Calculations on Ag<sub>5</sub>CuSn<sub>2</sub> (Pm) (-0.5% [001] uniaxial strain) with PET-OMat-S (machine-learned potential) yield an E<sub>strain</sub> of 0.037 meV/atom and a uniaxial stress (+ tensile, − compressive) of -0.154 GPa. Calculations on LiAg2InCl6 (R3) with HSE06 hybrid DFT yield a theoretical energy gap of 3.6 eV. With DFT (PBEsol), we obtain for Cu3Au-type InNi<sub>3</sub> a mean density of states in a window of roughly ±0.2 eV centred on E<sub>F</sub> of 1.035 states/eV per atom, a Fermi velocity averaged over the Fermi surface of 2.305 10⁵ m/s, a spin polarisation in the vicinity of the Fermi level of -46.23 % and a largest on-site spin moment of 0.247 Bohr magnetons. Calculations on ZrCr2AlC2 (P63/mmc) (on the lattice of TiCr2AlC2) with PBEsol+DMFT yield a largest local d moment surviving at long times in the paramagnet of 0.629 Bohr magnetons, a max. instantaneous d moment of 2.011 Bohr magnetons and a quasiparticle mass enhancement factor m*/m<sub>b</sub> of 1.605. Calculations on MgS<sub>4</sub>Ta<sub>2</sub> (Imm2) (at 8 GPa) with r2SCAN meta-GGA yield a theoretical lowest direct bandgap of 0.665 eV. Calculations on Ba2PtCoSb2 (P-6m2) with r2SCAN meta-GGA (remark: doubtful; without LO-TO splitting) yield a highest phonon wavenumber at q = 0 (without LO–TO splitting) of 179 cm^-1. With HSE06 hybrid DFT, we obtain for TaRu (P4/mmm) (at 4 GPa) a theoretical energy gap of 0.0 eV. With MACE-MPA-0 (machine-learned potential), we obtain for Co<sub>8</sub>Ru (I4/mmm) a Voigt–Reuss–Hill shear modulus of 106.4 GPa, an isotropic Young's modulus in the Voigt–Reuss–Hill (VRH) scheme of 271.3 GPa, an elastic stiffness constant C<sub>11</sub> of 366.7 GPa, an elastic stiffness constant C<sub>12</sub> of 84.39 GPa, an elastic stiffness constant C<sub>13</sub> of 154.0 GPa and an elastic stiffness constant C<sub>33</sub> of 295.2 GPa.